| Formula | System | Method | Remark | Result |
|---|---|---|---|---|
| Y on W's site in amorphous W50Si20N30 | mean over sites | RPBE on r2SCAN geometries | not checked against measurements; a learned potential made the glass; the glass settled further at some sites | substitution energy (against bulk Y and bulk W) -0.46 eV |
| second intermediate in the aqueous cleavage of the Ti-O bond of TiF3-OSi(OH)3 (a cluster model of a silicate of Ti) by HF2⁻ | 3 further explicit waters, etchant at 1 mol/L, a path on which the metal first binds the new group; at this point: with the bond whole and a new group other than water on the metal | ωB97M-V/SMD//B3LYP-D4 | - | Ti-O Wiberg bond order (bond to the leaving group) 0.72; intrinsic atomic orbital charge on the central Ti 1.63 e; intrinsic atomic orbital charge on the leaving O -0.95 e |